Simulation summary

When Mg2AlSbN4 (Pmn21) (+1.5% uniaxial strain along [001]) is calculated with OFR2, the calculated smallest direct gap is 1.776 eV.

We ran rVV10 on C1 Cl3 F3 Ge1 (No. 12) ([100] axis strained by +3%, remaining dimensions unchanged) and found that its energy relative to the unstrained cell is 1.033 meV/atom and its uniaxial stress, positive in tension is 0.480 GPa.

When Mg3 S1 Se1 Te1 (No. 44) is calculated with BLYP+D3(BJ), the volume is 26.5 Å³/atom.

When As1 Br2 Pb4 Sb1 (No. 119) (ε_biax = +4.5% in the (001) plane) is calculated with DFT-HSE06, the calculated smallest direct gap is 0.411 eV.

When MgZnLa2Sn2 (Immm) is calculated with DFT-r2SCAN, the elastic Debye temperature is 259.2 K.

We ran DFT-HSE06 on Mg1 N5 Sn4 (No. 71) and found that its volume is 13.1 Å³/atom.

We ran DFT-r2SCAN on Pb2InNbO6 (Fm-3m) (remark: doubtful) and found that its hole mass (harmonic mean over directions) is 1.624 m_e.

When BaAu2HfTe4 (I222) is calculated with DFT-r2SCAN, the mean electron mass is 0.68 m_e.

When C2H6Mg (No. 14) is calculated with revM11, the calculated smallest direct gap is 8.893 eV.

We ran DFT-r2SCAN on BeCd4Se5 (I-4) and found that its volume is 26.0 Å³/atom.

We ran DFT-r2SCAN on V1 Zr8 (No. 139) (ε_biax = +1.5% in the (001) plane) and found that its strain normal to the (001) plane is -1.271 %.

We ran MS1 on Y2ZnAl (P4/mmm) and found that its volume is 23.1 Å³/atom.